- In3P2Sb (P3m1), neutral P(i), 48 atoms per supercell: DFT-PBEsol (remark: doubtful: the moment doesn't fit the electron count, so bands are partly filled on this k-mesh) net spin moment of the cell 0.556 μB, largest spin moment on one atom 0.128 μB
- beta-PbO2 (P42/mnm), (110) surface, 7.1 Å film: optB86b-vdW ionization energy 7.8 eV